compound  symmetry  theory  result
La4RhIrTe2  P2/m, no. 10  r2SCAN+rVV10  elastic tensor component C11 106 GPa; elastic tensor component C12 45.2 GPa; elastic tensor component C13 50.3 GPa; elastic tensor component C22 106 GPa; elastic tensor component C23 50.3 GPa; elastic tensor component C33 108 GPa
Cu6AlSi  Pmm2, no. 25  DFT-r2SCAN  elastic tensor component C11 290 GPa; elastic tensor component C12 104 GPa; elastic tensor component C13 103 GPa; elastic tensor component C22 229 GPa; elastic tensor component C23 121 GPa; elastic tensor component C33 245 GPa
CrTaTe4  C2/m  r2SCAN+rVV10  elastic tensor component C11 33.8 GPa; elastic tensor component C12 20.3 GPa; elastic tensor component C13 18.2 GPa; elastic tensor component C22 91.1 GPa; elastic tensor component C23 12.0 GPa; elastic tensor component C33 73.2 GPa
Pb3SI3Br  P21/m, no. 11  r2SCAN+rVV10  elastic tensor component C46 1.5 GPa
ScCr2Te4  C2/m  r2SCAN+rVV10  elastic tensor component C44 27.9 GPa; elastic tensor component C55 27.9 GPa; elastic tensor component C66 34.8 GPa; elastic tensor component C15 -4.9 GPa; elastic tensor component C25 0.9 GPa; elastic tensor component C35 6.5 GPa
C13H21NO2  P-1, no. 2  r2SCAN+rVV10  elastic tensor component C11 22.4 GPa; elastic tensor component C12 6.2 GPa; elastic tensor component C13 11.0 GPa; elastic tensor component C22 16.7 GPa; elastic tensor component C23 9.0 GPa; elastic tensor component C33 28.2 GPa
Sc4MgZnGa2  R-3m, no. 166  DFT-r2SCAN  elastic tensor component C11 160 GPa; elastic tensor component C12 45.8 GPa; elastic tensor component C13 23.0 GPa; elastic tensor component C33 181 GPa; elastic tensor component C44 38.7 GPa; elastic tensor component C14 -23.2 GPa
IrAu2Zn8  Immm, no. 71  DFT-r2SCAN  elastic tensor component C11 163 GPa; elastic tensor component C12 131 GPa; elastic tensor component C13 107 GPa; elastic tensor component C22 128 GPa; elastic tensor component C23 109 GPa; elastic tensor component C33 142 GPa
FeCrTe4  P2/m  r2SCAN+rVV10  elastic tensor component C44 19.8 GPa; elastic tensor component C55 11.3 GPa; elastic tensor component C66 11.3 GPa; elastic tensor component C15 0.9 GPa; elastic tensor component C25 8.0 GPa; elastic tensor component C35 -8.7 GPa
Ba2GeAs2  P21/c, no. 14  r2SCAN+rVV10  elastic tensor component C44 19.8 GPa; elastic tensor component C55 22.2 GPa; elastic tensor component C66 30.4 GPa; elastic tensor component C15 4.5 GPa; elastic tensor component C25 -7.8 GPa; elastic tensor component C35 8.7 GPa
Hf2BSb  P63/mmc  DFT-r2SCAN  elastic tensor component C11 195 GPa; elastic tensor component C12 87.8 GPa; elastic tensor component C13 97.7 GPa; elastic tensor component C33 235 GPa; elastic tensor component C44 100 GPa
C14H30N4O10  P-1, no. 2  r2SCAN+rVV10  elastic tensor component C24 -1.9 GPa; elastic tensor component C25 0.3 GPa; elastic tensor component C26 2.6 GPa; elastic tensor component C34 -0.1 GPa; elastic tensor component C35 9.2 GPa; elastic tensor component C36 1.7 GPa